single Cu adatom on W(110) with both in-plane lattice constants reduced by 3% by r²SCAN+rVV10 → minimum adatom–W distance in the ground-state adsorption geometry 2.50 angstrom, h_ad at the global-minimum site (zero at the clean surface's outermost atom) 1.95 angstrom, atoms-in-molecules (AIM) charge at the lowest-energy site -0.18 e, size of the adatom's Hirshfeld spin moment at its lowest-energy binding site 0.00 Bohr magnetons